Simulation summary

Calculations on monoclinic SnSi2Ge3 (Cm, monoclinic) (ordered, space group Cm) with PBEsol (remark: doubtful: the gap is so narrow that the bands may be crossed or inverted) yield a calculated band gap Eg of 0.1 eV.